DFT results

formula; space group; case; functional; remark; result
wurtzite AlN; P63mc; Ge on Al's site next to Zr on Al's site, charge -1, spin 1/2, about Cs symmetry, nucleus: N with 3 Al at 1.88 to 1.90 Å and 1 Ge at 1.98 Å, 4.09 Å from the atom with the most spin, mean of 2 alike; r²SCAN on HSE06 geometries; in a test radical the isotropic part was over 25% off the all-electron value; "¹⁴N Fermi contact hyperfine constant 11.4 MHz; axial part b of the ¹⁴N hyperfine interaction (A∥ = a_iso + 2b) 1.20 MHz"
Si–Si bond cleavage by water in the Si cluster model Si(SiH3)F2-SiH3 in the aqueous phase; -; 2 additional explicit water molecules, pure water, associative mechanism; LC-ωPBE-D3(BJ)/SMD//B3LYP-D4; this method missed its lab check; "Gibbs free energy barrier at 25 °C (largest rise from the reactants or any preceding minimum) 109.5 kJ/mol; log10(k_Eyring/s⁻¹) per bond at 25 °C in pure water -6.4"
Ca-Hf co-doped wurtzite AlN with 16.7% Ca and 16.7% Hf on the cation sites; -; (0001) thin film, 0% epitaxial strain, one Al32Ca8Hf8N48 SQS supercell, lowest unconstrained path found for ferroelectric switching of 48 f.u.; LDA; not checked against measurements; energy barrier to polarisation reversal, ΔE_b 41.4 meV per formula unit
gas-phase ligand exchange Cu(dmap)2 + Al(CH3)2Cl → Cu(dmap)Cl + Al(dmap)(CH3)2; -; dmap: 1-dimethylamino-2-propoxide; ωB97X-D3(BJ); -; "d(Cu-O) for the reacting bond of reactant 1 1.88 Å; Mayer bond index for the Cu-O bond that reacts in the first reactant 1.17; Hirshfeld charge q_Cu in reactant 1 0.57 e; r(Al-Cl) for the reacting bond of reactant 2 2.11 Å; Al–Cl Mayer bond order in the second reactant (reacting bond) 1.14; net atomic charge of Al in the second reactant from Hirshfeld analysis 0.58 e"
Ga dangling bond (backed by three N) with added NH2 near the interface of Al2O3 on Al0.25Ga0.75N(0001); -; 0.8 Å deep in Al0.25Ga0.75N, interface 1, Ga-face (0001) Al0.25Ga0.75N/Al2O3; HISS; "one site in one model; the site was built around H, so may be tight; a lower structure may be missing; the passivant also bonds to other atoms; its depth differs with its charge; not checked against measurements"; "ΔE_pass vs. N2 and H2 molecules, Fermi level at the Al0.25Ga0.75N midgap (exothermic < 0) -0.75 eV; ΔE_pass for NH3 → 1/2 H2 passivation (exothermic < 0), E_F at midgap of Al0.25Ga0.75N 0.48 eV"
wurtzite GaN; P6_3mc; pair made of a Sc-on-Ga substitution and a N interstitial, charge -1, C1 symmetry, local vibrational mode: the 2nd highest of 5; r²SCAN; the structure may be metastable in r2SCAN; "fractional contribution to the kinetic energy of the mode from one nitrogen atom located 1.45 Å from the defect nitrogen 0.45; mode kinetic energy fraction on the defect N 0.40; fraction of the mode's kinetic energy on a Sc atom 1.98 Å from the defect's N atom 0.02; fraction of the mode's kinetic energy on a Ga atom 1.80 Å from the defect's N atom 0.02; angle between the c axis and the displacement of the defect N atom 62 °"
amorphous phase of In-Ga-Zn-O with 4:2:3 cation stoichiometry; -; "O atom (bonded to 2 In and 1 Zn; 2.87 Å from the defect) at an O vacancy holding one H (charge -1; as H on metal; the missing O was bonded to 2 In and 2 Zn; nearest metals In at 1.7 Å, In at 2.1 Å, Zn at 2.3 Å, Zn at 2.3 Å and In at 3.2 Å)"; r²SCAN; "not checked against measurements; a learned potential made the glass; metals trap two of the electrons, and in HSE06 such forms are almost never as stable as charge +1; without the cell's charged background, about 0.2 eV higher per unit of positive charge; with the core hole its sign may differ"; "initial-state chemical shift of the O 1s binding energy from its mean in the defect-free film -0.42 eV; ΔE_B(O 1s, initial state) with respect to the same site in the defect-free cell -0.10 eV"
pristine NiSi(010) in the Pnma setting with b as the smallest lattice parameter; -; "surface Ni atom (bonded to 4 Si, and to Cl of the adsorbate; 0.1 Å above the adsorbate-free surface's top heavy atom) beside intact adsorbed WCl5, adsorbed at a surface density of 0.89 × 10¹⁴ per cm²"; PBEsol ΔSCF on r²SCAN+rVV10 geometries; "its lab check passed, but had no case like this; the thin slab distorts; the surface is metastable, as it has a lower form; its calibration, in a metal, may not carry over; at best metastable, as a reacted form is lower"; binding energy of the Ni 2p3/2 photoemission line (zero at the Fermi level, calibrated using one measured line) 852.81 eV
unsupported 6-cation-layer (001) slab cleaved from ferroelectric o-ZrO2 (Pca21); -; polar axis along c, under +1.5% biaxial strain, clean surfaces labeled by the as-cut polarization; r²SCAN+rVV10; "not checked against measurements; the film left that phase as it relaxed, and what it became depends on the search"; "d_1,2 (cation layers numbered from the P+ surface) 2.628 Å; d_3,4 (cation layers numbered from the P+ surface) 2.605 Å; d_5,6 (cation layers numbered from the P+ surface) 2.628 Å"
gaseous CoCp(CO)(OH2); -; name: aqua(carbonyl)(cyclopentadienyl)cobalt; ωB97M-V//ωB97X-D3(BJ); "not checked against measurements; a ground state's spin is unsure"; IE_ad 6.14 eV
zinc-blende GaP; F-43m; Si on Ga's site next to a vacancy of Ga, in its lowest form at each charge; HSE; not checked against measurements; "min eig(P_ij), elastic dipole tensor, q = -2, E_F − E_VBM = 0 (positive for expansion) -10.3 eV; elastic dipole tensor, middle principal component, q = -2, E_F at VBM, positive if the defect expands the lattice -9.6 eV; most positive principal value of the elastic dipole tensor for charge state -2, Fermi level pinned at the VBM (positive for an expansive defect) -8.4 eV"
amorphous phase of In-Ga-Zn-O with 5:1:6 cation stoichiometry; -; "Zn atom (bonded to 5 O; 3.16 Å from the defect) at an O vacancy holding one H (charge -1; as H on metal; the missing O was bonded to 2 In and 1 Ga; nearest metals Ga at 1.6 Å, In at 1.7 Å, In at 2.4 Å, Zn at 3.3 Å and Zn at 3.7 Å)"; HSE06 on r²SCAN geometries; "such values missed their lab check; a learned potential made the glass; it may ionize in a larger cell; metals trap two of the electrons, and in HSE06 such forms are almost never as stable as charge +1"; C_Q(⁶⁷Zn) -26.7 MHz
reaction Cu(hfac)(vtms)* → Cu(hfac)* + vtms* on Al-terminated θ-CuAl2(001) precovered with 13.7 H per nm²; -; 1.83 nm² cell, hfac: hexafluoroacetylacetonate, vtms: vinyltrimethylsilane, SiC5H12; rev-vdW-DF2; "this method missed its lab check on clean surfaces' barriers; the surface itself rearranges; the layer rearranges into a higher form than its reference, and a lower one may exist; it may split as it lands; the barrier may be far too high, as the path may not begin at the reactant's lowest pose; the saddle has no imaginary mode on a rigid slab; may include a further rebuilding of the surface; further bonds break past the saddle"; activation energy from the adsorbed reactant 1.34 eV
reaction of H3O⁺(aq) with the AlAs model cluster Al(OH)2(H2O)-AsH2 that hydrolyzes the Al–As bond; -; 3 additional explicit waters, 1 M etchant, alternative (not the lowest) path, hydrolysis; ωB97M-V/C-PCM//B3LYP-D4; "this method missed its lab check; the metal has fewer neighbors than in many solids, so may react far more easily than its film; the metal may hold too few waters; ωB97M-V's barriers on metals are below measured ones"; Gibbs free energy barrier at 25 °C (largest rise from the reactants or any preceding minimum) 55.5 kJ/mol
AlSb model cluster Al(OH)2(H2O)-SbH2 at the second intermediate of its aluminum–antimony bond cleavage by HCl in aqueous medium; -; "3 further explicit waters, etchant at 1 mol/L, its parts already together, a path on which the metal first binds the new group; at this point: with the bond broken and a new group other than water on the metal"; B3LYP-D4/C-PCM; -; angle subtended at the central atom by the added group and the leaving group 120 °
single interstitial Ge atom in a-Ta3N5; -; charge state +2, ground-state site in each structural model, averaged over models; r²SCAN; "this method missed its lab check; a learned potential made the glass; charge or spin leaves the guest in some cells"; shortest interatomic distance from Ge 1.90 Å
TiAl; P4/mmm; free-standing 1.83 nm thick (110) film, indices of the four-atom cell, 13 atomic layers, both faces Al-terminated, 300 K, current along [1-10]; RPBE on rescaled r²SCAN geometries; "not checked against measurements; functionals differ widely on its moments"; "Sharvin conductance per width G_Sh/W at a Fermi-level offset of -0.2 eV 16.9 G₀/nm; Sharvin conductance per width G_Sh/W at a Fermi-level offset of -0.1 eV 16.3 G₀/nm; Sharvin conductance per width G_Sh/W at a Fermi-level offset of +0.1 eV 16.8 G₀/nm; Sharvin conductance per width G_Sh/W at a Fermi-level offset of +0.2 eV 16.3 G₀/nm"
CdS; P6_3mc; wurtzite, uniaxial tension along [2-1-10], all other stress components relaxed; RPBE; -; "true tensile stress at 15% strain 5.43 GPa; true tensile stress at 17.5% strain 5.88 GPa; true tensile stress at 20% strain 6.21 GPa; true tensile stress at 22.5% strain 6.41 GPa; true tensile stress at 25% strain 6.51 GPa; true tensile stress at 27.5% strain 6.47 GPa"
TiSi; Pnma; Pd-on-Ti substitution; RPBE on r²SCAN geometries; not checked against measurements; dissolution energy of Pd with elemental bulk Pd and Ti as reference states 1.73 eV
the reaction CH3CH2OH* + I* → CH3CH2O* + HI* on Mo(110) precovered with 5.3 I per nm²; -; 1.12 nm² cell; harmonic transition-state theory on RPBE//rev-vdW-DF2; the layer rearranges into a higher form than its reference, and a lower one may exist; "base-10 logarithm of the per-site forward rate constant in s⁻¹ at 200 °C and unit coverages -5.7; base-10 logarithm of the per-site forward rate constant in s⁻¹ at 300 °C and unit coverages -2.5; base-10 logarithm of the per-site forward rate constant in s⁻¹ at 400 °C and unit coverages -0.3; log10 k_b (s⁻¹ per site, unit coverages) at 300 °C 7.0"
amorphous GeSe2 network; -; reaction Ge-Se + HBr → Ge-Br + H-Se of one molecule with one Ge-Se bond, one bond chosen for product stability, 2.44 Å long, coordination 2 Se at the attacked Ge and 2 Ge at the leaving Se, angle at that Se 94°; r²SCAN on r²SCAN+rVV10 geometries; "the same calculation in r2SCAN+rVV10 missed its lab check on reaction energies; a learned potential made the glass"; reaction energy ΔE referenced to the isolated molecule and the bare glass, negative if favorable 0.08 eV
sapphire (Al2O3); -; Pt-on-Al substitution, charge state +1; PBEsol (partly with r²SCAN force constants) + T-matrix; "not checked against measurements; the defect's scattering is probably a little low; a charged defect's resonance can depend on the cell's size"; lowest resonance frequency in phonon scattering from the phase shifts, including broad resonances 4.6 THz
the reaction C2H4* → CH2CH* + H* on Ir(100); -; -; rev-vdW-DF2; -; "length of the breaking C-H bond in the transition state 1.47 Å; magnitude of the TS imaginary frequency with the slab atoms held fixed 687 cm-1; net atomic Bader charges summed over the adsorbate in the transition state -0.26 e; zero-point energy correction to the forward activation energy -0.19 eV"
Ta2N; P-31m; Sc migration by the vacancy mechanism, on Ta's site, paired with a vacancy of Ta; r²SCAN; this method missed its lab check; extrinsic diffusion activation energy (fixed vacancy concentration) 3.76 eV